Simulation summary

- the aqueous conversion of [Bi(NO3)(OH)(H2O)5]⁺ (distorted pentagonal bipyramidal, singlet, ligand bound by 1 O) to [Bi(NO3)(OH)(H2O)3]⁺ (square pyramidal, singlet, ligand bound by 1 O), balanced by liquid water; ligand, in any protonation state: nitrate: r2SCAN-D4/SMD//B3LYP-D4 with no outer waters (remark: not checked against measurements) ΔG⦵ at 25 °C -2.6 kJ mol⁻¹
- alpha-quartz silicon(IV) oxide (P3$_{2}$21), F on the O site next to Hf on the Si site (F$_{O}$–Hf$_{Si}$), charge 0, spin 1/2, about C1 symmetry, nucleus: Si with 3 O at 1.61 to 1.62 Å, with the most spin: r2SCAN on HSE06 geometries (remark: this charge is never the stable one) Voronoi spin population of the atom 0.470 electrons
- vacant Ge site near the interface between a pseudomorphic Si$_{0.5}$Ge$_{0.5}$ layer and its Si(001) substrate, 2.1 Å from the interface 1 plane, in Si$_{0.5}$Ge$_{0.5}$, coordinated to 4 Si: r2SCAN (remark: one site in one model; a nearby site is lower; a lower state of another sort isn't counted; the same calculation in HSE06 missed its lab check) ε(0/-1) − E$_{VBM}$, Si$_{0.5}$Ge$_{0.5}$ 0.15 eV
- otherwise uncovered (110) surface of AlSb, reaction PH3(g) + CH3* → PH2* + CH4(g) (exchange with a surface group; the molecule's H atom bonds to the surface group's C atom, and the rest of the molecule stays on the surface) at a surface Al atom, adjacent Sb-H group, surface supercell of 1.61 nm²: r2SCAN+rVV10 (remark: not checked against measurements; the barrier may be largely the molecule's release from another site) activation energy from the adsorbed state 1.25 eV, apparent barrier referenced to separated reactants 0.18 eV, reverse activation barrier measured from the adsorbed final state 0.77 eV
- pseudomorphic Al0.25Ga0.75N on GaN(0001), Ga atom (bonded to 3 N at 1.93 to 1.94 Å; 2.0 Å from the defect's centre; 1.0 Å into the GaN from the interface at the Ga face (0001) of GaN) at an N vacancy (charge +1; 1.6 Å into the GaN from the interface at the Ga face (0001) of GaN) in a stack: r2SCAN ΔSCF on HSE06 geometries (remark: atoms' shifts narrowly missed their lab check; one small model of the interface; the alloy is an ordered stand-in) Ga 2p binding energy shift referenced to the average in the interior of defect-free GaN 0.59 eV
- adsorbate-free Al(111), reaction CoCp(CO)2 → Co(C5H5)(CO)* + CO* (dissociative adsorption), A = 1.10 nm² per surface cell: r2SCAN+rVV10 zero-point correction to E$_{a}$ from the adsorbed state 0.00 eV, ZPE correction to the transition state energy, referenced to the separated reactants -0.05 eV, zero-point vibrational contribution to ΔE$_{ads}$ in the pre-reaction state -0.04 eV, zero-point vibrational energy (ZPVE) correction to the reaction energy of the product relative to the separated reactants -0.05 eV
- amorphous gallium-zinc oxide (1:1 Ga:Zn), Zn atom (bonded to 3 O; to 4 O without the defect; 2.44 Å from the defect) at an O vacancy (charge 0; the missing O was bonded to 2 Ga and 2 Zn; nearest metals Ga at 1.2 Å, Ga at 1.6 Å, Zn at 2.4 Å, Zn at 2.4 Å and Zn at 3.4 Å): r2SCAN (remark: such values missed their lab check; a learned potential made the glass) zinc-67 quadrupolar coupling C_Q 51.4 MHz, quadrupolar asymmetry parameter η$_{Q}$ 0.61
- interstitial O near the SiO$_{2}$/4H-SiC interfaces on both polar faces, 2.2 Å into the 4H-SiC from interface 2, the C face, (000-1), of 4H-SiC against SiO2, bonded to 3 Si at charge +2, bonded to 1 C + 2 Si at charge -2: HSE06 (remark: one site in one model; involves a charge that breaks a bond of the interface's own) integrated spin density in charge state -2 0.00 μB, shortest interatomic distance from the O atom to a bonded neighbour, C, charge state -2 1.405 Å, IAO-based partial atomic charge on O at total charge -2 -0.69 e
- individual C atom on an uncovered InP(110) substrate: r2SCAN+rVV10 (remark: this method missed its lab check on barriers; the adatom is only metastable, as it can enter the surface; a lower route may have been missed; a lower site may have been missed; the adatom is metastable, as it's lower once it enters or rearranges the surface; it may sink or react before it hops; the saddle lies beneath the surface) hopping barrier in the direction with the second-lowest diffusion barrier 1.387 eV
- the reaction Ru(cymene)(chd)* → Ru(cyclo[CH2CHCHCHCHCH])(cymene)* + H* on Ru(0001) precovered with 7.5 O per nm², 1.59 nm² cell, chd: 1,3-cyclohexadiene, cymene: p-cymene: rev-vdW-DF2 (remark: this method missed its lab check on clean surfaces' barriers; any barrier to entering the layer is left out) transition-state energy referenced to the vapour-phase reactant -0.74 eV
- gaseous V(SiH3)Cl3, name: trichloro(silyl)vanadium: binary-encounter-Bethe (BEB) theory on G0W0 levels//ωB97X-D3(BJ) (remark: not checked against measurements) k$_{iz}$ (Maxwellian, T$_{e}$ = 2 eV) 3.6e-16 m³/s, k$_{iz}$ (Maxwellian, T$_{e}$ = 3 eV) 3.4e-15 m³/s, k$_{iz}$ (Maxwellian, T$_{e}$ = 5 eV) 2.4e-14 m³/s, k$_{iz}$ (Maxwellian, T$_{e}$ = 10 eV) 1.3e-13 m³/s
- pristine C54 TiSi$_{2}$(001), surface Si atom (bonded to 2 Si and 4 Ti, and to Si of the adsorbate; 0.1 Å above the adsorbate-free surface's top heavy atom; one of 2 alike) beside reacted SiH3Cl (split into SiH3 (on Si and Ti) and Cl (on Ti)), 0.64 nm⁻² coverage: r2SCAN on r2SCAN+rVV10 geometries (remark: the thin slab distorts; the surface is metastable, as it has a lower form; other products may be lower) Bader effective charge of silicon in the ground state -0.48 e, Si Bader charge (core-hole state, incl. hole charge) -1.27 e